DFT results

Crystal & Symmetry & System & measured & Theory & Result \\
\hline
Hg$_{3}$Se$_{2}$Te & #9 & $\mathrm{Cl_{Te}}$ defect, 1 in 6 & - & r²SCAN & cell length a 7.707 Å; b-axis length 13.50 Å; unit-cell parameter c 7.724 Å; average distance from the dopant site to its 4 nearest neighbors 3.021 Å; relative change in volume per atom 0.257 % \\
InPt$_{2}$Np$_{2}$ & #127 & - & - & PBEsol & cell length a 7.626 Å; unit-cell parameter c 3.640 Å; theoretical density 15.36 g cm⁻³; average nearest-neighbor distance 2.843 Å; closest atom–atom distance 2.810 Å \\
CsH & #194 & - & CsH (rock salt, Fm-3m): density = 3.42 g/cm³ (direct determination) & HSE06 & cell length a 4.407 Å; unit-cell parameter c 7.617 Å; theoretical density 3.471 g cm⁻³; average nearest-neighbor distance 3.178 Å; closest atom–atom distance 3.178 Å \\
MoW$_{3}$S$_{5}$Te$_{3}$ & #6 & $\mathrm{As_{S}}$ defect (site 4 of 5), 1 in 10 & - & r2SCAN+D3(BJ) & cell length a 5.665 Å; b-axis length 3.280 Å; unit-cell parameter c 13.30 Å; average distance from the dopant site to its 3 nearest neighbors 2.562 Å; relative change in volume per atom -0.331 % \\
Li$_{2}$Ba$_{2}$SbBi & #187 & $\mathrm{Zn_{Li}}$ defect (next to 3 Bi), 1 in 8 & - & r²SCAN & cell length a 4.940 Å; unit-cell parameter c 9.285 Å; average distance from the dopant site to its 3 nearest neighbors 2.856 Å; relative change in volume per atom -0.482 % \\
La3PSe2 & C2/m & - & - & r²SCAN & cell length a 7.444 Å; b-axis length 12.90 Å; unit-cell parameter c 7.498 Å; theoretical density 5.922 g cm⁻³; average nearest-neighbor distance 2.994 Å; angle between the a and c axes of the conventional cell 109.3 deg \\
Sn$_{6}$Ni$_{4}$Y & #121 & - & - & r²SCAN & cell length a 6.763 Å; unit-cell parameter c 9.331 Å; theoretical density 8.062 g cm⁻³; average nearest-neighbor distance 2.585 Å; closest atom–atom distance 2.515 Å \\
TaHfVC$_{3}$ & #156 & - & - & r²SCAN & cell length a 3.143 Å; unit-cell parameter c 15.18 Å \\